DFT results

When the reaction Ru(tmm)(CO)3 → Ru(tmm)(CO)2* + CO (Ru(tmm)(CO)3 = tricarbonyl(trimethylenemethane)ruthenium) at a full inhibitor layer of butanethiol (bound by BuSH + F* → C4H9S* + HF; 4.2 per nm²) on amorphous HfO2 with 6.7 F per nm² (1.19 nm² cell) is calculated with optB88-vdW//r2SCAN+rVV10 (remark: not checked against measurements; a higher saddle may lie on the way; a surface atom is drawn up, over an unknown barrier; an unconfirmed saddle; one patch of a glass that a learned potential made; the slab has a lower form), the transition-state energy relative to the separated reactants is 2.12 eV, the ΔE‡ (from the adsorbed state) is 3.00 eV and the ETS(inhibited) − ETS(uninhibited), each at its best site is 1.55 eV.